According to rVV10, a two-dimensional structure of monoclinic Mo1 S3 Se1 Ta1 (Cm) (number of layers: 2) (remark: doubtful) has a work function of 5.86 eV.

At the DFT (r2SCAN) level, a (001)-oriented tetragonal Ge1 Nb1 Ni1 surface (I4/mmm) (19.3 Å thin film) shows a work function of 3.32 eV.

At the DFT (r2SCAN) level, a (112̄0)-oriented hexagonal Ag1 Ge2 La2 Pd1 surface (P6̄m2) (8.8 Å thin film) shows a work function of 3.86 eV.

At the DFT (PBEsol) level, a (101)-oriented tetragonal Al5 Co4 Ir1 surface (P4/mmm) (11.2 Å thin film) shows a work function of 4.17 eV.

At the hybrid DFT (HSE06) level, a slab model of the (110) surface of Ag2 Cu1 Mg1 (~11 Å thick, outermost Ag replaced by Au) shows a work function of 4.24 eV.

According to PBEsol+SOC, a slab model of the (001) surface of Si1 Ti1 Zr1 (≈7-Å-thick layer with the outermost Zr substituted by V, indices in the ordered crystal's lattice basis) has a work function of 4.37 eV.

According to DFT (PBEsol), a (112̄0)-oriented rhombohedral Ge2 Ru3 V2 surface (R3m) (8.3 Å thin film) has a work function of 4.60 eV.

At the DFT (r2SCAN) level, the (100) surface of MgHf2Ni2 (P4/mbm) (3.6 Å film) shows a work function of 3.60 eV.

According to HISS+SOC, a (112̄0)-oriented hexagonal Ga1 Sr1 Zn1 surface (P6₃/mmc) (4.5 Å thin film) (remark: doubtful) has a work function of 3.13 eV.

At the BLYP level, the (100) surface of Co3Ag2Cu2 (I4mm) (6.6 Å film) shows a work function of 3.88 eV.

At the DFT (PBEsol) level, a (0001)-oriented trigonal In7 Mg2 surface (P3̄1m) (21.9 Å thin film) (remark: doubtful: the k-mesh, or the interpolation on it, may be too coarse) shows a work function of 4.03 eV.

According to DFT (r2SCAN), a slab model of the (001) surface of Nb (~14 Å thick, outermost Nb replaced by Ta) has a work function of 4.90 eV.

According to DFT (r2SCAN), a (100)-oriented tetragonal Bi2 Cu1 U1 surface (P4/nmm) (4.5 Å thin film) (remark: not the ground state) has a work function of 4.16 eV.

According to DFT (LDA), the (110) surface of ScSbSe (P4/nmm) (10.7 Å film) (remark: doubtful) has a work function of 3.87 eV.

According to hybrid DFT (HSE06), a (110)-oriented cubic Au1 Cu1 In1 Ti1 surface (F4̄3m) (4.5 Å thin film) has a work function of 4.14 eV.

According to DFT (r2SCAN), a (110)-oriented tetragonal Fe2 Ni1 Pt3 surface (P4/mmm) (7.6 Å thin film) has a work function of 4.99 eV.